Calculated properties

GGA-PBE run on Fe₅Rh₄Co (P4/m), Pt_Fe center (8-fold site), 20% Pt doping finished: net spin magnetic moment per cell = 17.41 Bohr magnetons, highest spin moment of any atom = 3.043 Bohr magnetons
GGA-PBE run on Y₃In₂Al₂GaN₈ (Cm), Ti_Y center (site 3 of 3), 1 out of 6 (remark: doubtful: it includes the strain energy of another functional's geometry) finished: substitutional energy = 0.2 eV